{"compound": "methylated a-SiO2 slab modeling SiOCH, bearing 2.8 Si-CH3 groups and 1.4 OH groups per nm²", "system": "reaction O-H* + SiMe2(C2H4CF3)(NMe2) → O-SiMe2(C2H4CF3)* + HNMe2 (SiMe2(C2H4CF3)(NMe2) = (dimethylamino)dimethyl(3,3,3-trifluoropropyl)silane), at a gas pressure of 10 Pa, in a 1.45 nm² simulation cell", "method": "transition-state theory on rev-vdW-DF2//r²SCAN+rVV10", "remark": "this method missed its lab check on sticking probabilities; one patch of a glass that a learned potential made; the slab may have a lower form", "E_a(from adsorbed state, 250 °C) in the Arrhenius rate law [eV]": 0.55, "log10 k_fwd (k_fwd in s⁻¹, adsorbed reactant) at 250 °C": 6.1, "log10 of the back-reaction rate constant in s⁻¹ at 250 °C": -0.3, "log10 of the reaction probability at 250 °C": -5.2}
{"compound": "bare amorphous Al2O3", "system": "reaction Hf(NEtMe)4 → Hf(NEtMe)3* + NEtMe* (Hf(NEtMe)4 = tetrakis(ethylmethylamido)hafnium), 1.11 nm² cell, gas at 10 Pa", "method": "transition-state theory on r²SCAN+rVV10", "remark": "this method missed its lab check on sticking probabilities; an unconfirmed saddle; crowded by its periodic images; includes a rearrangement of the surface; one patch of a glass that a learned potential made; with estimated vibrations", "E_a(from adsorbed state, 250 °C) in the Arrhenius rate law [eV]": 1.27, "log10 of the pre-exponential factor for the reaction from the adsorbed state in s⁻¹ at 250 °C": 14.4, "log10 k_fwd (k_fwd in s⁻¹, adsorbed reactant) at 250 °C": 2.1, "log10(forward TOF / s⁻¹) at 250 °C, without the back reaction": 2.1}